DFT results

formula, symmetry, method, result
Ta2Ni9Sn, P4/mmm, DFT-r2SCAN, total DOS at the Fermi energy calculated with SOC 0.48 per eV per atom
NH₄Te₂·NH₃, P1, r²SCAN+rVV10, magnetic moment 0.00 μ_B/atom